DFT results

compound  space group  theory  calculated bandgap [eV]
Ba2CeNO5Ta  I4mm, tetragonal  hybrid DFT (HSE06)  3.4
AlCuF6Fr2  C2/m, monoclinic  HSEsol  3.8
ScSi3N5  P21/m  DFT (r2SCAN)  1.0
BiO5Y2  P-1, triclinic  r²SCAN+rVV10  1.4
Fe3GaIr2O9  P6_3/mcm, hexagonal  hybrid DFT (HSE06)  1.1
CdTe2Zn  P-4m2, tetragonal  hybrid DFT (HSE06)  1.8
CGaGeO6  Cmce, orthorhombic  r²SCAN+rVV10  2.6
Mn2Sc2Se5  P-1, triclinic  r²SCAN+rVV10  1.0